At the r²SCAN with a full core hole level, an O atom (neighbours Zn at 1.93 Å (which has 4 O), In at 2.09 Å (5 O), In at 2.14 Å (6 O); 2.01 Å from the defect) at an O vacancy (charge +2; the missing O was bonded to 2 In and 2 Zn; nearest metals Zn at 1.8 Å, In at 2.3 Å, Zn at 2.9 Å, In at 2.9 Å and Zn at 3.2 Å) in amorphous In-Ga-Zn oxide (In:Ga:Zn = 2:1:2) (1 eV broadening, energy scale calibrated to ZnO's measured peak) (remark: not checked against measurements; a learned potential made the glass) shows an O K-edge XAS peak cross-section (1st of 6 peaks) of 0.91 Mb, a cross section at the 2nd of 6 maxima in the O K-edge NEXAFS of 0.72 Mb, a σ<sub>abs</sub> at the 3rd of 6 O K-edge peaks of 0.70 Mb, a photoabsorption cross-section σ at O K-edge peak 4 of 6 of 0.62 Mb, a photoabsorption cross-section σ at O K-edge peak 5 of 6 of 0.52 Mb and a photoabsorption cross-section σ at O K-edge peak 6 of 6 of 0.37 Mb. According to optB88-vdW//r²SCAN+rVV10, H2 adsorbed on a full inhibitor layer of pivalic acid (bound by tBuCOOH + OH* → C5H9O2* + H2O; 2.8 per nm²) on a-SiO<sub>2</sub> with an OH site density of 4.1 sites/nm² (in-plane cell area 1.45 nm²) (remark: r2SCAN+rVV10 missed its lab check on layers' densities and losses; one patch of a glass that a learned potential made; the slab has a lower form) has a non-dissociative adsorption energy (negative if bound) of -0.18 eV. At the rev-vdW-DF2 level, Si2H6 adsorbed on Si-terminated tetragonal MoSi2(112) precovered with 12.1 O per nm² (1.24 nm² cell) (remark: the surface itself rearranges; the layer has a lower arrangement that the search missed; may include a further rebuilding of the surface) shows a shortest adsorbate-to-substrate H–Si bond distance of 1.81 angstrom, a longest Si-H bond length in the adsorbate of 1.55 angstrom and a silicon–silicon bond length in the adsorbate of 2.35 angstrom. At the rev-vdW-DF2//r²SCAN+rVV10 level, the removal of one surface atom as RuBr4(g) on Br adsorbed on clean Ru(0001), coverage 11.9 nm⁻² (0.76 nm² slab cell) (remark: not checked against measurements; a rebuilt layer, which a real surface needn't reach; an upper bound) shows an E<sub>rem</sub>, lowest value among the sites found, any ligands sourced from the surface of 1.56 eV.